Hf$_{3}$MoN$_{3}$ (#160) / r²SCAN / formation energy per atom -1.15 eV/atom
Zr$_{4}$Ti$_{4}$CdAg$_{3}$ (#107) / PBEsol / atomic volume 18.7 Å^3/atom